Simulation summary

orthorhombic Ga$_{3}$BNP$_{3}$ (space group #38), neutral boron on the phosphorus site (next to 2 B), 32-atom supercell, referenced to the pure elements; PET-OMAD-S+D3(BJ) (machine-learned potential); ΔE$_{f}$: 2.74 eV
monoclinic Sn$_{3}$GeSi$_{12}$ (space group #8), neutral tin on the silicon site (site 5 of 12), 32-atom supercell, referenced to the pure elements; PET-OMat-S (machine-learned potential); ΔE$_{f}$: 0.71 eV
trigonal In$_{5}$Ga$_{3}$As$_{8}$ (space group #156), neutral arsenic on the gallium site, 32-atom supercell, referenced to the pure elements; DFT-PBEsol; ΔE$_{f}$: 1.56 eV
trigonal Zr$_{3}$SSe$_{5}$ (space group #156), neutral sulfur vacancy defect, 36-atom supercell, referenced to the pure elements; r²SCAN+D3(BJ); ΔE$_{f}$: 4.36 eV
cubic Ba$_{4}$SrB$_{3}$N$_{6}$ (space group #229), neutral barium vacancy defect, 28-atom supercell, referenced to the pure elements; DFT-HSE06 (remark: doubtful: it includes the strain energy of another functional's geometry); ΔE$_{f}$: -0.97 eV
tetragonal LaPd$_{6}$In (space group #123), neutral palladium vacancy defect (next to 2 In, 2 La and 8 Pd), 32-atom supercell, referenced to the pure elements; r²SCAN+SOC; ΔE$_{f}$: 1.15 eV
tetragonal Ni$_{4}$GeSi (space group #99), neutral nickel vacancy defect (5-fold site), 24-atom supercell, referenced to the pure elements; DFT-PBEsol; ΔE$_{f}$: 1.02 eV
NaMgSO4F (space group C2/c), neutral O vacancy (site 1 of 2), 32-atom cell, from the pure elements; DFT (LDA); ΔE$_{f}$: 3.63 eV